Formula & Space group & Case & Functional & Remark & Result \\
\hline
NiSi & Pnma & O_i migration, direction of minimum diffusion coefficient: [100] & RPBE + harmonic transition-state theory on rescaled r2SCAN geometries and vibrations & not checked against measurements & log10 of the diffusion coefficient in m²/s at 100 °C -17.1; log10 of the diffusion coefficient in m²/s at 400 °C -12.3; log10 of the diffusion coefficient in m²/s at 800 °C -10.2; activation energy for diffusion from the Arrhenius slope at 400 °C 0.78 eV; log10 of the diffusion pre-exponential factor D0 (m²/s) at 400 °C -6.5 \\
layered hexagonal phase of AlN containing strontium at 12.5% and tin at 12.5% of the cation sites, constrained to stay flat & - & 0 GPa, Al36Sr6Sn6N48 quasirandom supercell, single configuration & HSE06 on r2SCAN+rVV10 geometries & not checked against measurements & ΔE relative to wurtzite 273.2 meV per formula unit \\
low quartz (SiO2) & - & B_Si–Mg_Si center, global-minimum configuration found for each charge state & DD-r2SCAN & the supercell may bias an open shell's anisotropy; not checked against measurements & lowest principal value of the force dipole tensor at defect charge q = 0 (positive when it dilates the crystal) -8.1 eV; median of the three elastic dipole tensor eigenvalues for the defect with charge 0 (positive when the crystal tends to expand) 0.2 eV; largest eigenvalue of the defect force-dipole tensor at charge 0 (positive when the defect expands the lattice) 7.2 eV \\
amorphous In-Ga oxide (In:Ga = 2:1) & - & O atom (bonded to 2 In and 1 Ga; to 3 In and 1 Ga without the defect; 1.57 Å from the defect) at an O vacancy holding two H (charge +2; as one H on metal and a hydroxyl; the missing O was bonded to 2 In and 2 Ga; nearest metals Ga at 1.8 Å, Ga at 1.9 Å, In at 2.7 Å, In at 3.2 Å and Ga at 3.5 Å) & HSE06 on r2SCAN geometries & such values missed their lab check; a learned potential made the glass; includes a lasting rearrangement of the glass & C_Q(¹⁷O) 3.45 MHz \\
ferroelectric LiNbO3 & - & Ag_Nb & G0W0@r2SCAN + r2SCAN relaxation energies & less sure for a partly filled d or f shell; a charge may not be stable; the host's gap is unsure; not converged with the cell's size; not checked against measurements & ε(0/−) − Ev 1.76 eV \\
amorphous ternary oxide containing indium and gallium in a mole ratio of 1 to 2 & - & In atom (with a share of the trapped electrons; neighbours O at 2.06, 2.28, 2.43 and 2.48 Å; nearest metal Ga at 2.70 Å; 1.53 Å from the defect) at an O vacancy (charge 0; the missing O was bonded to 1 In and 2 Ga; nearest metals Ga at 1.5 Å, In at 1.5 Å, Ga at 2.5 Å, Ga at 3.3 Å and In at 3.4 Å) & HSE06 ΔSCF on r2SCAN geometries & not checked against measurements; a learned potential made the glass & In 3d core-level binding energy shift relative to the In average in the defect-free film -0.16 eV \\
β-Si3N4(0001) (clean surface) & - & etch step *NH2 + *NH → *N + NH3(g) (NH3 forming from NH2 and a neighbouring NH; once the site has reacted with 3 HBr), A_cell = 1.50 nm² & transition-state theory on HSE06-D3(BJ)//r2SCAN+rVV10 & not checked against measurements; the initial surface may have a lower form; the products lie above the transition state; the surface is metastable, as it has a lower form & log (base 10) of the elementary rate constant for barrier crossing, in 1/s, at a temperature of 25 °C -3.5; log (base 10) of the elementary rate constant for barrier crossing, in 1/s, at a temperature of 250 °C 3.7; log (base 10) of the elementary rate constant for barrier crossing, in 1/s, at a temperature of 600 °C 7.5 \\
bilayer of H-MoSeTe (Te-Mo-Se from the bottom) on H-MoSeTe (Se-Mo-Te from the bottom) sliding from AbA BcB to AbA CaC stacking & - & registry given bottom first, anions in caps & r2SCAN+rVV10 & this method missed its lab check & shear soliton width (Frenkel-Kontorova model) 4.17 nm \\
P segregated to the coincidence interface between Cu(111) and N-terminated wurtzite AlN(000-1) & - & 1 solute per 0.72 nm², 13:9 surface unit cell match, twist angle 13.9°, AlN strain -2.2% and -2.2% & RPBE & the same calculation in r2SCAN missed its lab check; an idealized interface, with no sites tried inside the AlN; the cell's two interfaces act on each other across the thin layer; the fracture surfaces are metastable; the conductor would break within itself first & Rice-Wang change in work of separation per solute atom, solute on the Cu fracture surface (negative if embrittling) -0.99 eV \\
Cu3Sn & Pmmn & D0a, axes ordered b < c < a, [001] tension with all other stress components relaxed to zero & GGA-PBEsol & - & true stress σ at a tensile strain of 15% 6.76 GPa; true stress σ at a tensile strain of 17.5% 6.51 GPa \\
polar orthorhombic (Pca21) Hf0.5Zr0.5O2 with N on 3.12% of the anion sites and compensating vacancies on 1.56% of the O sites & - & clamped to the polar phase's (001) plane at 0% biaxial strain, in its own lowest orientation, one quasi-random Hf16Zr16O61N2 cell & HSE06 on r2SCAN+rVV10 geometries & not checked against measurements & calculated VBM–CBM gap (counting any defect levels) 4.65 eV \\
3C-SiC & F-43m & Cr_Si, 3C polytype, charge 0, spin 1, about Td symmetry, nucleus: Si with 4 C at 1.89 Å, 4.36 Å from the atom with the most spin, mean of 6 alike & DD-PBE0 on HSE06 geometries & - & net unpaired spin inside the atomic Voronoi polyhedron 0.000 electrons \\
hydroxylated bixbyite In2O3(111), OH_br density = 3.4 nm⁻² (br = bridging) & - & reaction O-InMe2* + O → O-InOMe* + Me (ligand's substitution by a radical; following O-H* + InMe3 → O-InMe2* + CH4; the grafted In is bonded to one O and one OH of the surface), in-plane supercell area 1.78 nm² & HSE06-D3(BJ)//r2SCAN+rVV10 & not checked against measurements & net reaction energy including product desorption, from separated reactants to separated products -0.32 eV; reaction energy ΔE, separated reactants → adsorbed products (before desorption) -0.62 eV; product desorption energy 0.30 eV \\
the reaction Al(CH3CH(CH2)CH3)3F* → Al(CH3CH(CH2)CH3)3* + F* on Al/Ru-terminated RuAl(110) & - & - & harmonic transition-state theory on optB88-vdW//rev-vdW-DF2 & the same calculation in rev-vdW-DF2 missed its lab check on barriers & log10(kf/s⁻¹) at 200 °C 4.5; log10(kf/s⁻¹) at 300 °C 5.9; log10(kf/s⁻¹) at 400 °C 6.8; base-10 logarithm of the per-site reverse rate constant in s⁻¹ at 300 °C and unit coverages 5.1 \\
reconstructed, unterminated monoclinic HfO2 (001) & - & one impact of a neutral 25 eV Ar atom, straight down the normal, aimed 1.65 Å off the O atom sitting 0.1 Å below the top and 1.17 Å off the O atom sitting 1.7 Å below the top, slab at 0 K, depth measured downward from the host's highest atom, negative above & r2SCAN molecular dynamics & the total energy wasn't well conserved; one trajectory, not a mean & E_kin,proj(t = 34.6 fs) 12.93 eV; E_kin,proj(t = 40.8 fs) 9.73 eV; E_kin,proj(t = 85.1 fs) 2.68 eV; E_kin,proj(t = 143.1 fs) 1.89 eV; E_kin,proj(t = 185.1 fs) 2.25 eV; E_kin,proj(t = 242.1 fs) 2.34 eV \\
one Ta adatom on monolayer WSe2 stretched biaxially by 1.5% & - & - & HSE06//r2SCAN+rVV10 & the same calculation in r2SCAN+rVV10 missed its lab check on barriers; the adatom is metastable, as it's lower once it enters or rearranges the surface; it may sink or react before it hops & hopping diffusion barrier E_hop along the lowest-barrier direction 0.631 eV \\
surface-fluorinated monoclinic HfO2(-111) (F coverage: 18.3 atoms/nm²) & - & reaction Hf* + 4 F* → Hf vacancy + HfF4(g) at a top Hf atom (originally bonded to 6 F; already out on the surface, 6.3 Å from its lattice site), on a reconstructed surface, cell area 1.31 nm² & ωB97M-V//r2SCAN+rVV10 & not checked against measurements; the surface has many rebuilt forms, and lower ones may exist; the surface is metastable, as it has a lower form & E_des of the etch product 2.59 eV \\
additional molybdenum atom in an a-C:H matrix with 36 atomic percent hydrogen & - & total charge 0, sample mean over the set of cells & r²SCAN & the glass is a bond-switching model; an electronic state is unsure & distortion energy of the amorphous matrix in the initial state of migration 4.96 eV \\
bare Ge(100), with buckled dimers (p(2×2)) & - & band of the rock of CH3 bonded to Si (mixed with the antisymmetric Si-C stretch of CH3 bonded to Si; the 2nd highest in wavenumber of 3 such; 2 modes per cell) at the reacting site after the step SiMe3(NMe2) → SiMe3* + NMe2*, 1.3 nm² cell & r2SCAN+rVV10 & the product may have lower forms & intensity-weighted average harmonic wavenumber 748 1/cm \\
zinc-blende GaSb & F-43m & F migration by the interstitial mechanism, path: the lowest for long-range travel, charge -1 & GGA-PBEsol & not checked against measurements & activation energy for migration 0.56 eV; ΔVm (> 0 if the migration barrier rises under compression) 2.0 Å3; slope of migration energy vs. tensile biaxial strain in the (001) plane -6 meV/%; smallest signed change in migration barrier per unit tensile strain over all orientations, uniaxial stress along [110] -23 meV/%; highest change in migration barrier per unit tensile strain over all orientations, uniaxial stress along [110] 17 meV/% \\
HfSiO4 (amorphous) & - & reaction Si-O + HBr → Si-Br + H-O of one molecule with one Si-O bond, minimum encountered when sampling such bonds & r2SCAN on r2SCAN+rVV10 geometries & barely checked against measurements; a learned potential made the glass; probably about 0.2 eV too low, to judge by coupled cluster on molecules; the search is unsure in glasses with a metal; the molecule may have easier ways to react; the attacked bond doesn't fully break; a higher saddle may lie on the way & saddle-point energy (isolated molecule + pristine glass taken as zero) 0.67 eV \\
clean (10-10) surface of GaN & - & surface Ga atom (bonded to 3 N, and to C of the adsorbate; 0.1 Å above the adsorbate-free surface's top heavy atom; one of 2 alike) beside reacted AlMe3 (split into CH3Al (on Ga and N) and 2 × CH3 (on Ga)), 1.01 nm⁻² coverage & HSE06 ΔSCF on r2SCAN+rVV10 geometries & its lab check passed, but had no case like this; its calibration, in a metal, may not carry over; other products may be lower & Ga 2p3/2 binding energy (referenced to the vacuum level of the adsorbate-free surface, calibrated to one measured line) 1121.54 eV \\
reaction Cu(P(CH3)3)(Cp)* → Cu(cyclo[CCHCHCHCH])(P(CH3)3)* + H* on Al/Cu-terminated θ-CuAl2(101) & - & - & harmonic transition-state theory on RPBE//rev-vdW-DF2 & - & base-10 logarithm of the per-site reverse rate constant in s⁻¹ at 300 °C and unit coverages 1.1; log10 of the reaction probability per incident gas molecule at 300 °C -11.7 \\
amorphous ternary oxide containing gallium and zinc in a mole ratio of 1 to 1 & - & H atom (neighbours Zn at 1.68 Å (which has 3 O), Zn at 1.72 Å (3 O); nearest O at 2.60 and 2.82 Å) at an O vacancy holding one H (charge 0; as H on metal; the missing O was bonded to 1 Ga and 3 Zn; nearest metals Zn at 1.9 Å, Zn at 2.1 Å, Ga at 2.1 Å, Zn at 3.0 Å and Ga at 3.3 Å) & HSE06 on r2SCAN geometries & a learned potential made the glass; the structure isn't a minimum in HSE06; it may ionize in a larger cell; this form is never the stable one in HSE06 & local s spin magnetization inside the PAW sphere 0.003 electrons \\